Within r2SCAN+U, cubic perovskite KUO₃ is found to have an electron density of states mass of 4.6 m_e, an effective density of conduction states at 300 K of 2.5e+20 per cm³, a distance to the next conduction band of its spin of 0.00 eV and a distance to the next valence band of its spin of 0.96 eV.
Co₃Pt (Imm2, #44) was studied in r2SCAN, where its magnetisation equals 1.46 T and its spin polarisation at Fermi level equals -62 %. Experimentally, Co3Pt (phase not stated) has a saturation magnetisation of 1.382 T (chemically ordered).
Ba4Ag2O (I4/mmm) was studied in r2SCAN, where its daylight through a 10 nm film equals 63 %, its width of hyperbolic range equals 0.00 eV and its mean interband ε2 from 800 to 2500 nm equals 20.
Within r2SCAN, Ca2Zn(PO4)2·2H2O (P-1) is found to have a mean electron mass of 0.49 m_e.